DFT results

Si(100)-(2×1), with one F on each dimer atom, etch step F2(g) → F (on a further Si) + F (on its neighbour Si and a further Si), with the surface's Si-Si parted (the first reaction of F2 near the Ge-Si back bond of (*Si)2GeF2; once the site has reacted with 1 F2; Ge in place of the reacting Si atom), 1.18 nm² cell by r²SCAN+rVV10 (remark: the saddle may be that of another motion) -> difference in zero-point energy between the transition state and the adsorbed state (TS minus adsorbed) -0.01 eV, zero-point contribution to the energy of the transition state above the separated reactants 0.01 eV